transition-state theory on optB88-vdW//r2SCAN+rVV10 gives the reaction O-H* + HfCl4 → O-HfCl3* + HCl at a full inhibitor layer of butyltrihydroxysilane (bound by Si(nBu)(OH)3 + H* → SiC4H11O2* + H2O; 2.8 per nm²), less one molecule per cell, on a-SiO₂ with a surface OH coverage of 4.1 per nm² (supercell area 1.45 nm², p_gas = 10 Pa) (remark: not checked against measurements; one patch of a glass that a learned potential made; the slab has a lower form; the top may be a constrained point on the way into the layer; with estimated vibrations) a log10 of the net rate per site in s⁻¹ at 150 °C, ignoring competing reactions of 4.2, a log10 of the net rate per site in s⁻¹ at 250 °C, ignoring competing reactions of 4.1 and a log10 of the net rate per site in s⁻¹ at 350 °C, ignoring competing reactions of 4.1.

transition-state theory on r2SCAN+rVV10 gives the reaction RuCp2 → C10H9Ru* + H* (by C-H scission, on the surface's metal atoms; RuCp2 = bis(cyclopentadienyl)ruthenium) at a full inhibitor layer of acetic acid (bound by AcOH → C2H3O2* + ½ H2; 5.6 per nm²) on bare TiN(100) (1.78 nm² cell, gas at 10 Pa) (remark: not checked against measurements; from a constrained structure, not a true saddle; the final products' energy is unknown; with estimated vibrations) a log10 of the net rate per site in s⁻¹ at 150 °C, ignoring competing reactions of -50.9, a log10 of the net rate per site in s⁻¹ at 250 °C, ignoring competing reactions of -41.1 and a log10 of the net rate per site in s⁻¹ at 350 °C, ignoring competing reactions of -34.4.

transition-state theory on r2SCAN+rVV10 gives the reaction HfCl4 → HfCl3* + Cl* at a full inhibitor layer of butylphosphonic acid (bound by BuPO3H2 → PC4H10O3* + ½ H2; 5.4 per nm²) on clean (110) facet of W (supercell area 1.48 nm², p_gas = 10 Pa) (remark: not checked against measurements; from a constrained structure, not a true saddle; includes a rearrangement of the surface; the inhibitors move aside, over an unknown barrier; the product can fall back, so it assumes a further step that takes 1 s; the top may be a constrained point on the way into the layer; with estimated vibrations) a log10 of the net rate per site in s⁻¹ at 150 °C, ignoring competing reactions of -15.3, a log10 of the net rate per site in s⁻¹ at 250 °C, ignoring competing reactions of -12.5 and a log10 of the net rate per site in s⁻¹ at 350 °C, ignoring competing reactions of -11.8.

transition-state theory on optB88-vdW//r2SCAN+rVV10 predicts that the reaction Hf(NMe2)4 → HfC8H24N4(H)* (in which the surface's O-H bond parts, with what it took from the surface in brackets; Hf(NMe2)4 = tetrakis(dimethylamido)hafnium) at a full inhibitor layer of 1,3-dimethylimidazol-2-ylidene (bound by IMe + H* → C5H9N2*; 0.8 per nm²) on amorphous HfO2 with 6.7 OH per nm² (1.19 nm² cell, gas at 10 Pa) (remark: not checked against measurements; crowded by its periodic images; one patch of a glass that a learned potential made; other bonds change too; the product can fall back, so it assumes a further step that takes 1 s; with estimated vibrations) has a log10 of the net rate per site in s⁻¹ at 150 °C, ignoring competing reactions of 4.1, a log10 of the net rate per site in s⁻¹ at 250 °C, ignoring competing reactions of 1.9 and a log10 of the net rate per site in s⁻¹ at 350 °C, ignoring competing reactions of -1.7.

transition-state theory on r2SCAN+rVV10 predicts that the reaction Mo(CO)6 → Mo(CO)5* + CO at a full inhibitor layer of 2,2,6,6-tetramethyl-3,5-heptanedione (enol) (bound by Hthd + NH2* → C11H19O2* + NH3; 1.7 per nm²), less one molecule per cell, on a-Si₃N₄ surface bearing 4.3 NH₂ groups and 4.3 NH groups per nm² (supercell area 1.16 nm², p_gas = 10 Pa) (remark: not checked against measurements; its edge-sharing tetrahedra may be unusually reactive; one patch of a glass that a learned potential made; the reference layer relaxed to a lower form; the slab has a lower form; with estimated vibrations) has a log10 of the net rate per site in s⁻¹ at 150 °C, ignoring competing reactions of -8.0, a log10 of the net rate per site in s⁻¹ at 250 °C, ignoring competing reactions of -6.6 and a log10 of the net rate per site in s⁻¹ at 350 °C, ignoring competing reactions of -5.6.

transition-state theory on optB88-vdW//r2SCAN+rVV10 gives the reaction Ru(tmm)(CO)3 → C7H5O3Ru* + H* (by C-H scission; Ru(tmm)(CO)3 = tricarbonyl(trimethylenemethane)ruthenium) at a full inhibitor layer of thiophene (bound by thiophene → C4H4S*; 2.5 per nm²) on clean (0001) facet of Ru (supercell area 1.57 nm², p_gas = 10 Pa) (remark: not checked against measurements; assumes that the H is carried off; with estimated vibrations) a log10 of the net rate per site in s⁻¹ at 150 °C, ignoring competing reactions of -5.5, a log10 of the net rate per site in s⁻¹ at 250 °C, ignoring competing reactions of -4.7 and a log10 of the net rate per site in s⁻¹ at 350 °C, ignoring competing reactions of -4.1.

transition-state theory on ωB97M-V//r2SCAN+rVV10 predicts that the reaction O-H* + BCl3 → O-BCl2* + HCl on a-Al₂O₃ with a surface OH coverage of 7.2 per nm² (supercell area 1.11 nm², p_gas = 10 Pa) (remark: r2SCAN+rVV10 missed its lab check on sticking probabilities; a lower path may exist; includes a surface proton's move; one patch of a glass that a learned potential made; other bonds change too; the saddle may be that of another motion; the slab has a lower form; with estimated vibrations) has a log10 of the net rate per site in s⁻¹ at 150 °C, ignoring competing reactions of 4.3, a log10 of the net rate per site in s⁻¹ at 250 °C, ignoring competing reactions of 4.3, a log10 of the net rate per site in s⁻¹ at 350 °C, ignoring competing reactions of 4.3 and a log10 of the net rate per site in s⁻¹ at 450 °C, ignoring competing reactions of 4.3.

transition-state theory on r2SCAN+rVV10 gives the reaction MoOF4 → MoOF3* + F* at a full inhibitor layer of (dimethylamino)trimethylsilane (bound by SiMe3(NMe2) → SiC5H14N* + ½ H2; 2.0 per nm²) on clean (110) facet of Mo (supercell area 1.54 nm², p_gas = 10 Pa) (remark: not checked against measurements; the inhibitors move aside, over an unknown barrier; the product can fall back, so it assumes a further step that takes 1 s; with estimated vibrations) a log10 of the net rate per site in s⁻¹ at 250 °C, ignoring competing reactions of 0.2, a log10 of the net rate per site in s⁻¹ at 400 °C, ignoring competing reactions of 0.2 and a log10 of the net rate per site in s⁻¹ at 550 °C, ignoring competing reactions of 0.1.

transition-state theory on r2SCAN+rVV10 predicts that the reaction HfI4 → HfI3* + I* at a full inhibitor layer of butanethiol (bound by BuSH → C4H9S* + ½ H2; 6.1 per nm²), less one molecule per cell, on clean (111) facet of Cu (supercell area 1.48 nm², p_gas = 10 Pa) (remark: not checked against measurements; from a constrained structure, not a true saddle; includes a rearrangement of the surface; the inhibitors move aside, over an unknown barrier; the product can fall back, so it assumes a further step that takes 1 s; the top may be a constrained point on the way into the layer; with estimated vibrations) has a log10 of the net rate per site in s⁻¹ at 150 °C, ignoring competing reactions of -11.6, a log10 of the net rate per site in s⁻¹ at 250 °C, ignoring competing reactions of -12.0 and a log10 of the net rate per site in s⁻¹ at 350 °C, ignoring competing reactions of -12.2.